compound & case & functional & remark & result \\
\hline
a-HfO2 with a surface OH coverage of 6.7 per nm² & reaction O-H* + HfCp2Cl2 → O-Hf(C5H5)2Cl* + HCl (HfCp2Cl2 = dichlorobis(cyclopentadienyl)hafnium), 1.19 nm² supercell & rev-vdW-DF2//r2SCAN+rVV10 & r2SCAN+rVV10 missed its lab check on barriers; one patch of a glass that a learned potential made & activation barrier (from the adsorbed state) 0.83 eV; transition-state energy (relative to the separated reactants) -0.34 eV \\
clean (001) surface of silicon with 2×1 periodicity & reaction BH3(g) → BH2* + H* (dissociative adsorption) at the two atoms of one dimer (bare Si and bare Si), 2.36 nm² surface cell & RPBE//r2SCAN+rVV10 & r2SCAN+rVV10 missed its lab check on barriers & activation barrier (from the adsorbed state) 0.08 eV; transition-state energy (relative to the separated reactants) -1.56 eV; reverse barrier 0.05 eV \\
OH-terminated amorphous SiO2 (4.1 OH/nm²) & reaction O-H* + O-WF5* → (O)2WF4* + HF (later ligand exchange; following O-H* + WF6 → O-WF5* + HF; the grafted W is bonded to one O of the surface), 1.45 nm² surface cell & ωB97M-V//r2SCAN+rVV10 & r2SCAN+rVV10 missed its lab check on barriers; one patch of a glass that a learned potential made & activation barrier 1.01 eV; reverse barrier (from the adsorbed products) 0.64 eV \\
bare W(110) surface & reaction HfI4 → HfI3* + I*, 1.13 nm² supercell & RPBE//r2SCAN+rVV10 & r2SCAN+rVV10 missed its lab check on barriers & activation barrier (from the adsorbed state) 0.17 eV; transition-state energy (relative to the separated reactants) -2.49 eV \\
Si0.5Ge0.5(100), with OH on each dimer's Si and H on its Ge, on alternate sides of the row & reaction OH* + aniline → NHPh* + H2O, 1.22 nm² supercell & optB88-vdW//r2SCAN+rVV10 & r2SCAN+rVV10 missed its lab check on barriers; one random arrangement of the alloy & activation barrier (from the adsorbed state) 1.48 eV; transition-state energy (relative to the separated reactants) 0.62 eV \\
amorphous MoO3 with 4.1 OH per nm² (a model of molybdenum's native oxide) & reaction Hf(NMe2)4 → Hf(NMe2)3* + NMe2* (Hf(NMe2)4 = tetrakis(dimethylamido)hafnium), 1.46 nm² cell & r2SCAN+rVV10 & this method missed its lab check on barriers; an electron probably moves on adsorption; from a constrained structure, not a true saddle; one patch of a glass that a learned potential made & activation barrier (from the adsorbed state) 0.94 eV \\
amorphous Si3N4 with 4.3 NH2 and 4.3 NH per nm² & reaction Ru(tmm)(CO)3 → Ru(tmm)(CO)2* + CO (Ru(tmm)(CO)3 = tricarbonyl(trimethylenemethane)ruthenium) at a full inhibitor layer of 1,2,4-triazole (bound by triazole + NH2* → C2H2N3* + NH3; 3.4 per nm²), 1.16 nm² cell & optB88-vdW//r2SCAN+rVV10 & not checked against measurements; a higher saddle may lie on the way; its edge-sharing tetrahedra may be unusually reactive; one patch of a glass that a learned potential made; the slab has a lower form & activation barrier (from the adsorbed state) 1.91 eV \\
bilayer-stepped 4H-SiC(000-1):H surface & reaction SiH2(g) + H* → SiH3* (insertion in a surface bond) at a surface Si atom at a step's edge, 2.62 nm² surface cell & HSE06-D3(BJ)//r2SCAN+rVV10 & not checked against measurements & activation barrier (from the adsorbed state) 0.23 eV; reverse barrier 1.64 eV \\